{"compound": "amorphous multicomponent oxide with In, Ga and Zn cations in a mole ratio of 1:3:6", "system": "Ga atom (bonded to 4 O; 2.40 Å from the defect) at interstitial H (charge -1; as a hydroxyl; nearest metals Zn at 2.4 Å, Ga at 2.4 Å, Zn at 2.5 Å, Zn at 2.6 Å and Ga at 2.6 Å)", "method": "DFT-r2SCAN", "remark": "such values missed their lab check; a learned potential made the glass; metals trap two of the electrons, and in HSE06 such forms are almost never as stable as charge +1; includes a lasting rearrangement of the glass", "quadrupole coupling C_Q of ⁷¹Ga [MHz]": -13.3, "field-gradient asymmetry η": 0.43}
{"compound": "Cu(acac) adsorbed on Al/Cu-terminated η2-CuAl(001) (axes b < c < a)", "system": "acac: acetylacetonate", "method": "rev-vdW-DF2", "shortest bond from adsorbate Cu to surface Cu [Å]": 2.48, "shortest bond from adsorbate Cu to surface Al [Å]": 2.50, "shortest bond from adsorbate C to surface Al [Å]": 2.15, "shortest bond from adsorbate O to surface Al [Å]": 1.77, "longest C-C bond length within the adsorbate [Å]": 1.53, "longest Cu-O bond length within the adsorbate [Å]": 2.20}
{"compound": "amorphous Ga-Zn-O with Ga:Zn = 2:1", "system": "O atom (neighbours Ga at 1.87 Å (which has 4 O), Ga at 1.90 Å (4 O), Ga at 1.91 Å (4 O); 2.51 Å from the defect) at an O vacancy (charge 0; the missing O was bonded to 2 Ga and 1 Zn; nearest metals Ga at 1.6 Å, Zn at 1.8 Å, Ga at 2.3 Å, Ga at 2.5 Å and Zn at 3.4 Å), convolved with a 1 eV broadening function, energies calibrated on the observed peak of ZnO", "method": "r2SCAN with a full core hole", "remark": "such values missed their lab check; a learned potential made the glass", "onset of the O K-edge absorption (where the cross-section reaches 0.25 Mb) [eV]": 533.18, "centroid of the O K-edge absorption (over 528 to 548 eV) [eV]": 538.57, "peak energy of the O K-edge absorption (1st of 2 peaks) [eV]": 534.7, "peak energy of the O K-edge absorption (2nd of 2 peaks) [eV]": 536.5}
{"compound": "diamond cubic Si", "space_group": "Fd-3m", "system": "B on Si's site next to Te on Si's site, charge 0, spin 1/2, about Cs symmetry, nucleus: Te with 1 B at 2.40 Å and 3 Si at 2.64 to 2.66 Å, part of the defect, 2.66 Å from the atom with the most spin", "method": "r2SCAN on HSE06 geometries", "remark": "the cell is far too small for this state; sensitive to the k-mesh", "net spin on the atom (in its Voronoi cell) [electrons]": 0.008}
{"compound": "an O vacancy holding one H in amorphous InGaZnO4 of low density (4.75 g/cm³)", "system": "mean over 5 sites with 2 In + 1 Ga around the site", "method": "DFT-HSE06", "remark": "a learned potential made the glass; not checked against measurements", "lowest single-hop barrier (charge +1, H moves among the metals) [eV]": 1.69}
{"compound": "rearranged amorphous Si3N4 with F and NH", "system": "one impact of a neutral 25 eV Br atom, normal-incidence trajectory, lateral offset 1.77 Å from H (0.7 Å above top) and 1.30 Å from N (at top), T = 0 K, depths from the top host atom (positive into the slab)", "method": "r2SCAN molecular dynamics", "remark": "one trajectory, not a mean; a learned potential made the glass", "distance from the projectile to its nearest atom (at 47.3 fs) [Å]": 1.77, "distance from the projectile to its nearest atom (at 67.6 fs) [Å]": 2.15, "distance from the projectile to its nearest atom (at 148 fs) [Å]": 2.31, "distance from the projectile to its nearest atom (at 269.7 fs) [Å]": 2.74, "distance from the projectile to its nearest atom (at 390.7 fs) [Å]": 2.80, "distance from the projectile to its nearest atom (at 470.8 fs) [Å]": 3.10}
{"compound": "organosilicate glass (SiCOH) in porous form (methyl:Si = 2:3, cell formula Si27C18O45H54)", "system": "reaction Si-O + CH3OH → Si-OCH3 + H-O of one molecule with one Si-O bond, lowest among the bonds of this kind examined", "method": "rev-vdW-DF2 on r2SCAN+rVV10 geometries", "remark": "the same calculation in r2SCAN+rVV10 missed its lab check on reaction energies; the glass is a bond-switching model", "reaction energy (from the free gas and the empty glass, negative if favourable) [eV]": -0.45}
{"compound": "ZB gallium(III) arsenide", "system": "platinum replacing gallium, charge 0, spin 3/2, about Td symmetry, nucleus: Ga with 4 As at 2.45 to 2.46 Å, 8.01 Å from the atom with the most spin, mean of 12 alike", "method": "DD-PBE0 on HSE06 geometries", "remark": "the ground state is unsure", "net spin on the atom (in its Voronoi cell) [electrons]": 0.007}
{"compound": "the reaction AlH3(N(CH3)3)* → AlH3* + N(CH3)3* on Al/Ir-terminated IrAl(110) precovered with 9.8 F per nm²", "system": "1.02 nm² cell", "method": "rev-vdW-DF2", "remark": "this method missed its lab check on clean surfaces' barriers; the layer has a lower arrangement that the search missed; the surface itself rearranges; counts from the reactant's rearranged layer; the search may have missed a lower arrangement of the layer; may include a further rebuilding of the surface; no saddle was found on the path; the clean surface's value is doubtful", "energy of the proposed path's top less that on the clean surface, both relative to the gas [eV]": -1.24}
{"compound": "CaNiIn4", "space_group": "Cmcm, No. 63", "system": "Fuchs–Sondheimer p = 0, no grain-boundary scattering, averaged over orientations", "method": "r2SCAN + a Boltzmann size-effect model", "remark": "not checked against measurements; its bulk resistivity comes from a calculation that missed its lab check", "square-wire resistivity at 295 K (5 nm wide) [μΩ cm]": 49.7, "square-wire resistivity at 295 K (10 nm wide) [μΩ cm]": 32.3, "square-wire resistivity at 295 K (20 nm wide) [μΩ cm]": 23.4, "square-wire resistivity at 295 K (50 nm wide) [μΩ cm]": 18.2}
{"compound": "3C-silicon carbide", "system": "pair made of the silicon vacancy and a carbon antisite on the silicon site, ground-state structure at each charge state q", "method": "DFT-HSE06", "remark": "the spin is unsure; not checked against measurements", "change in formation energy at a hydrostatic volume change of -1.5% (charge 0) [meV]": -155, "change in formation energy at a hydrostatic volume change of +1.5% (charge 0) [meV]": 135, "change in formation energy at -2% biaxial strain in the (001) plane in the most favourable orientation (charge 0) [meV]": -424, "change in formation energy at +2% biaxial strain in the (001) plane in the most favourable orientation (charge 0) [meV]": 53, "change in formation energy at -1% strain under uniaxial stress along [110] in the most favourable orientation (charge 0) [meV]": -110, "change in formation energy at +1% strain under uniaxial stress along [110] in the most favourable orientation (charge 0) [meV]": -3}
{"compound": "gaseous ZnEt2(NH3)", "system": "name: amminediethylzinc", "method": "CCSD(T)//ωB97X-D3(BJ)", "remark": "not checked against measurements", "vertical ionization energy [eV]": 8.02, "adiabatic ionization energy [eV]": 7.26}